DFT results

orthorhombic Sc₂Pd₂Ga (No. 71) was studied in DFT (r2SCAN), where its permittivity at 633 nm (ε1) equals -3.5 and its permittivity at 633 nm (ε2) equals 14.

Within DFT (r2SCAN), BaBr2·2H2O (C2/c) is found to have a hole mass (along c) of 2.0 m_e, a hole mass (along b) of 2.4 m_e and a hole mass (normal to the bc plane) of 8.0 m_e.

orthorhombic In₃Ga₈ (No. 71) was studied in DFT (r2SCAN), where its states at the Fermi level per eV per atom of its element (In 5s) equals 0.18, its states at the Fermi level per eV per atom of its element (In 5p) equals 0.25, its states at the Fermi level per eV per atom of its element (Ga 4s) equals 0.063 and its states at the Fermi level per eV per atom of its element (Ga 4p) equals 0.25.

Within r²SCAN+U+rVV10, Tl2HgMnBr6 (P-1) is found to have a formation energy of -0.89 eV/atom.